[B3LYP-D4/C-PCM] second intermediate of In-As bond breaking in the aqueous etching of InAs by HF (modeled with the In(OH)2(H2O)-AsH2 cluster), 4 further explicit waters, etchant at 1 mol/L, a path on which the metal first binds the new group; at this point: with the bond whole and a new group other than water on the metal: indium–arsenic separation along the bond to the leaving group = 2.804 Å, interatomic distance between In and F in the new bond = 2.086 Å, angle subtended at the central atom by the added group and the leaving group = 176 degrees
[B3LYP-D4/C-PCM] aqueous-phase TS2 for H3O⁺ acid hydrolysis of the In-As bond in the InAs model cluster In(OH)2(H2O)-AsH2, 1 further explicit water, etchant at 1 mol/L, hydrolysis; at this point: In-As breaks: indium–arsenic separation along the bond to the leaving group = 3.595 Å, unsigned wavenumber of the imaginary mode = 68 cm⁻¹